Calculated properties

compound; symmetry; case; functional; surface energy [J/m2]
Ca3YAlTi3O12; P1, no. 1; (111)-oriented surface; r2SCAN; 1.45
LiNbRu2; Fm-3m, no. 225; (331)-oriented surface; r2SCAN; 2.27
K3TiMn2Sb3Te; Cm; (010) surface; r2SCAN+rVV10; 0.51
LiMnP; P4/nmm; (001) surface; r2SCAN; 0.57